## beta-lithium orthophosphate, missing O atom, 2a site at x = 0, y = 0.82, z = 0.83, growth conditions giving the lowest defect formation energy
r²SCAN with HSE06 band edges results
remark: further charges may be stable
formation energy with the Fermi level at midgap: 1.02 eV

## Al4SiC4 (space group P63mc), C on Si's site, in the growth that favours it most
r²SCAN with HSE06 band edges results
formation energy with the Fermi level at midgap: 4.36 eV

## MgZnSe2 (space group I-42d), Zn on Mg's site, in the growth that favours it most
r²SCAN+rVV10 with HSE06 band edges results
formation energy with the Fermi level at midgap: 0.00 eV

## ordered Ga0.25Al1.75O3 (space group R-3), Si substituting for Ga, at the chemical potential limit most favorable to the defect
r²SCAN with HSE06 band edges results
formation energy with the Fermi level at midgap: 0.81 eV

## Ba3Al4O9 (space group P-1), O vacancy, site 2i at 0.04 0.79 0.37, in the growth that favours it most
r²SCAN with HSE06 band edges results
remark: further charges may be stable
formation energy with the Fermi level at midgap: -0.76 eV

## ordered Mg0.25Hg0.25Zn0.5Se (space group I-42m), missing Hg atom, at the chemical potential limit most favorable to the defect
r²SCAN+rVV10 with HSE06 band edges results
remark: further charges may be stable
formation energy with the Fermi level at midgap: 1.54 eV

## Cd2ZnS3 (space group Imm2), S on Cd's site, in the growth that favours it most
r²SCAN with HSE06 band edges results
formation energy with the Fermi level at midgap: 1.97 eV

## iron disilicide (FeSi2) (space group Cmce), Sb substituting for Si, at (0.13, 0.23, 0.45), Wyckoff 16g, synthesis conditions most conducive to this defect
r²SCAN with HSE06 band edges results
remark: further charges may be stable
formation energy with the Fermi level at midgap: 2.39 eV

## delafossite copper(I) gallium oxide (space group R-3m), Cu-on-Ga antisite defect, at the chemical potential limit most favorable to the defect
r²SCAN with HSE06 band edges results
remark: further charges may be stable
formation energy with the Fermi level at midgap: 0.35 eV

## diamond cubic Si (space group Fd-3m), Ga on Si's site, in the growth that favours it most
r²SCAN with HSE06 band edges results
formation energy with the Fermi level at midgap: 0.57 eV

## ordered Bi2Se1.5S1.5 (space group Pmc21), S self-interstitial, at the chemical potential limit most favorable to the defect
r²SCAN+rVV10 with HSE06 band edges results
remark: further charges may be stable
formation energy with the Fermi level at midgap: 1.06 eV

## BiScTe3 (space group R3m), Te on Bi's site, in the growth that favours it most
r²SCAN+rVV10 with HSE06 band edges results
remark: further charges may be stable
formation energy with the Fermi level at midgap: 0.68 eV

## ZnAl2GeN4 (space group I-42m), Ga substituting for Ge, reservoirs: phases into which the host would decompose
r²SCAN with HSE06 band edges results
remark: further charges may be stable
formation energy with the Fermi level at midgap: 1.14 eV

## chalcopyrite BeGeAs2, As-on-Ge antisite defect, at the chemical potential limit most favorable to the defect
r²SCAN with HSE06 band edges results
formation energy with the Fermi level at midgap: 0.84 eV

## Sr3Mg2Cu2As4 (space group P-3m1), Sr vacancy, site 2c at 0 0 0.27, in the growth that favours it most
r²SCAN with HSE06 band edges results
formation energy with the Fermi level at midgap: 0.62 eV

## Al2Si2O7 (space group C2/m), interstitial H atom, at the chemical potential limit most favorable to the defect
r²SCAN with HSE06 band edges results
remark: The perfect crystal gains by a distortion that a defect or a carrier set off in another calculation, so it is probably unstable at 0 K, and these numbers are for the undistorted form
formation energy with the Fermi level at midgap: 0.75 eV

## divanadium pentoxide (V2O5) (space group Cc), interstitial H atom, at the chemical potential limit most favorable to the defect
r²SCAN with HSE06 band edges results
remark: further charges may be stable
formation energy with the Fermi level at midgap: -0.89 eV

## BaLaAgSe2S (space group Cmcm), Mg substituting for La, at the chemical potential limit most favorable to the defect
r²SCAN+rVV10 with HSE06 band edges results
remark: further charges may be stable
formation energy with the Fermi level at midgap: 0.65 eV

## Mg2SnSiP4 (space group I-4), Si on Sn's site, in the growth that favours it most
r²SCAN with HSE06 band edges results
formation energy with the Fermi level at midgap: 0.19 eV

## chalcopyrite MgSnP2, Al substituting for Sn, at the chemical potential limit most favorable to the defect
r²SCAN with HSE06 band edges results
formation energy with the Fermi level at midgap: 0.54 eV

## RuPSe (space group P21/c), Sb substituting for Se, at the chemical potential limit most favorable to the defect
r²SCAN with HSE06 band edges results
remark: further charges may be stable
formation energy with the Fermi level at midgap: 1.07 eV

## MgBeO2 (space group Pna21), Li substituting for Be, at the chemical potential limit most favorable to the defect
r²SCAN with HSE06 band edges results
remark: further charges may be stable
formation energy with the Fermi level at midgap: 0.04 eV

## SrTiSiO5 (space group C2/c), F substituting for O, 4e (0, 0.06, 0.25), under optimal growth conditions for forming this defect
r²SCAN with HSE06 band edges results
remark: further charges may be stable; Its formation energy is below zero at every Fermi level, so either the crystal takes up this defect in bulk, or a competing phase that would limit it isn't listed
formation energy with the Fermi level at midgap: -1.75 eV

## Cu2MgSiTeSe3 (space group Cm), missing Se atom, 2a site at x = 0.89, y = 0, z = 0.74, growth conditions giving the lowest defect formation energy
r²SCAN with HSE06 band edges results
remark: further charges may be stable
formation energy with the Fermi level at midgap: 2.09 eV